r²SCAN predicts that RaPdH$_3$ in I4/mcm has a crystallographic density D$_x$ of 7.83 g/cm3, an energy relative to competing phases of -13 meV atom⁻¹, a cohesion energy of 3.00 eV/atom and a DOS at E$_F$ of 0.15 per eV per atom.